{"compound": "SrPd6Al4", "space_group": "P-6m2, #187", "method": "r²SCAN", "magnetic moment [μB per atom]": 0.00}
{"compound": "Ca8Zn4Ge5Si3O28", "space_group": "P1, #1", "method": "r2SCAN+rVV10", "formation energy [eV per atom]": -2.66}
{"compound": "BaWN3", "space_group": "P2_1/c, #14", "method": "r²SCAN", "volume [Å³ per atom]": 16.8}
{"compound": "NaBeAs(0001) surface", "space_group": "P6_3/mmc, #194", "method": "r2SCAN+rVV10", "ionization energy [eV]": 1.89}